DFT results

1. MgZnO2 [Cmmm]: WC calculated band gap 2.0 eV; vs observed: Mg0.5Zn0.5O (alloy): band gap = 4.5 eV (film, metastable solid solution)